When ordered In0.6Al0.4P0.8As0.2 (space group No. 5) is calculated with mTASK, the hole mass (harmonic mean over directions) is 0.293 m_e.

We ran r2SCAN+rVV10 on SnGeO3 (space group No. 14) and found that its hole mass (harmonic mean over directions) is 1.275 m_e.

When a nanosheet of bismuth telluride Bi2Te3 (space group No. 160) (3 ML) is calculated with r2SCAN+D3(BJ), the hole mass (harmonic mean over directions) is 2.217 m_e.

We ran r2SCAN+rVV10+SOC on RaFAt (space group No. 129) (remark: doubtful) and found that its hole mass (harmonic mean over directions) is 0.547 m_e.

We ran DFT-r2SCAN on ordered Mg0.25Cd0.25Zn0.5O (space group No. 119) (remark: doubtful) and found that its hole mass (harmonic mean over directions) is 0.687 m_e.

We ran BEEF-vdW on K4In4AsP3 (space group P1) and found that its hole mass (harmonic mean over directions) is 0.912 m_e.

When Cs3RbPd2H8 (space group P-4) is calculated with DFT-r2SCAN (remark: doubtful), the hole mass (harmonic mean over directions) is 8.317 m_e.

We ran DFT (LDA) on ordered Cd0.8Zn0.2Se0.2Te0.8 (space group No. 8) and found that its hole mass (harmonic mean over directions) is 0.110 m_e.

When GaAl3As2Sb2 (space group Cm) is calculated with DFT-HSE06, the hole mass (harmonic mean over directions) is 0.189 m_e, the shear modulus (Hill average) is 38.24 GPa, the Young's modulus (Hill average) is 95.57 GPa, the Poisson's ratio (Hill average) is 0.249, the Vickers hardness (empirical estimate) is 5.775 GPa and the longitudinal speed of sound in a polycrystal is 5.134 km/s.

When Sn2GeBr6 (space group No. 162) is calculated with vdW-DF3-opt1, the hole mass (harmonic mean over directions) is 0.661 m_e.

When the silver bismuth zirconium sulfide Ag3Bi3ZrS8 (space group No. 166) is calculated with DFT-PBEsol, the hole mass (harmonic mean over directions) is 0.206 m_e.

When ordered Hf1.5Zr0.5Ni2GaSb (space group No. 5) is calculated with DFT-PBEsol, the hole mass (harmonic mean over directions) is 0.634 m_e and the energy of mixing from Zr2Ni2GaSb and Hf2Ni2GaSb in the I-42d structure is 0.250 meV/atom.